Computed values

CaFeCoSi2 (I-4m2, no. 119) by r2SCAN meta-GGA => mean energy of a set of vacancies 1.95 eV
LaGa2 (P6/mmm, no. 191) by r2SCAN meta-GGA => mean energy of a set of vacancies 2.14 eV
Co3NiSi8 (Pm-3m, no. 221) by r2SCAN meta-GGA => mean energy of a set of vacancies 1.98 eV
LuYGe2 (Amm2) by r2SCAN meta-GGA => mean energy of a set of vacancies 1.77 eV
ScMgPt2 (Fm-3m, no. 225) by r2SCAN meta-GGA => mean energy of a set of vacancies 1.27 eV
YZn2 (Imma, no. 74) by r2SCAN meta-GGA => mean energy of a set of vacancies 1.76 eV
MnCo4Ga3 (Pmmm, no. 47) by r2SCAN meta-GGA => mean energy of a set of vacancies 0.49 eV
ZrFeCo (Imma, no. 74) by r2SCAN meta-GGA => mean energy of a set of vacancies 2.15 eV